Calculated properties

Compound	Symmetry	Case	Theory	Remark	Refractive index (RI)	Optical birefringence	lab value
marshite (copper monoiodide)	-	-	DFT-HSE06	of the electrons alone, at long wavelengths	2.22	0.000	refractive index = 2.345 (marshite, at 589 nm)
paraelectric antimony sulphoiodide	Pnma, no. 62	-	RPBE	it relaxed far from the starting structure; of the electrons alone, at long wavelengths	2.19	1.25	SbSI (phase not stated): refractive index = 3.63 (single crystal, at 633 nm, middle principal value)
BaGa2Si2O8	C2/c	-	DFT-r2SCAN	of the electrons alone, at long wavelengths	1.64	0.0157	-
CaTa4O11	P6322	-	PBE0	of the electrons alone, at long wavelengths	2.08	0.0533	-
CaTe$_2$O$_5$	P2$_1$/c, no. 14	-	revPBE	of the electrons alone, at long wavelengths	1.84	0.197	-
chalcopyrite CuGaS2	I-42d	on the r2SCAN structure	DFT-HSE06	on the structure from r²SCAN, of the electrons alone, at long wavelengths	2.54	0.000907	refractive index = 2.67 (chalcopyrite), size of the birefringence = 0.0057 (ne < no)
kotoite-type trimagnesium diborate	-	r2SCAN+rVV10 optimized structure	DFT-r2SCAN	of the electrons alone, at long wavelengths	1.66	0.0190	refractive index = 1.6537 (at 589 nm, middle principal value, 298 K)
BaY$_2$ZnO$_5$	Pnma, no. 62	-	HSE06+D3	of the electrons alone, at long wavelengths	1.99	0.0166	-
spinel cadmium selenochromite	-	r2SCAN-D4 optimized structure	DFT-HSE06	on the structure from r²SCAN+D4, of the electrons alone, at long wavelengths	2.96	0.000	refractive index = 3.02 (spinel, 298 K)
chromium sesquioxide	R$\bar{3}$c, no. 167	at the r2SCAN+U geometry	DFT-HSE06	on the structure from r²SCAN+U, of the electrons alone, at long wavelengths	2.29	0.0420	refractive index = 2.551 (at 589 nm, 298 K)
BaSm2Ti4O12	Pm	-	DFT-PBE	of the electrons alone, at long wavelengths	2.43	0.0827	-
GdFeO3	Pnma	-	PBE+U	of the electrons alone, at long wavelengths	2.57	0.0685	-
cubic aluminum monophosphide	-	based on the r2SCAN crystal structure	r2SCAN with independent particles and G0W0's gap, at 589 nm	-	2.81	0.000	refractive index = 3 (zincblende, at 500 nm)
stibiocolumbite (NbSbO$_4$)	-	-	revPBE	of the electrons alone, at long wavelengths	2.37	0.0434	refractive index = 2.46 (stibiocolumbite, at 589 nm, greatest principal value)
bismuthinite (bismuth sulphide)	-	-	RPBE	it relaxed far from the starting structure; of the electrons alone, at long wavelengths	2.69	1.23	-
Ba$_3$MgSb$_2$O$_9$	P6$_3$/mmc, no. 194	-	DFT-HSE06	of the electrons alone, at long wavelengths	1.88	0.0290	-